## freestanding (001)-oriented ZrO2 thin film 12 cation layers thick, cut from the ferroelectric orthorhombic Pca2_1 phase, polar axis c, bare, faces named by its polarization as cut
r²SCAN on r²SCAN+rVV10 geometries results
remark: not checked against measurements; the film left that phase as it relaxed, and what it became depends on the search
excess energy per surface area (mean of both faces, relative to the crystal): 1.733 J/m²
energy relative to the bulk monoclinic (P21/c) phase: 290.6 meV per cation
vacuum level at the polarization's positive face minus that at its negative face: -0.01 eV

## freestanding (001)-oriented HfO2 thin film 2 cation layers thick, cut from the ferroelectric orthorhombic Pca2_1 phase, polar axis c, with 2 × (O replaced by 2 F) on each face per 26 Å² cell, faces named by its polarization as cut
r²SCAN+rVV10 results
remark: not checked against measurements; the film left that phase as it relaxed, and what it became depends on the search
excess energy per surface area (mean of both faces, relative to the crystal and free HF and H2O at 0 K): -1.454 J/m²
energy relative to the bulk monoclinic (P21/c) phase and free HF and H2O at 0 K: -1143.7 meV per cation
vacuum level at the polarization's positive face minus that at its negative face: 0.00 eV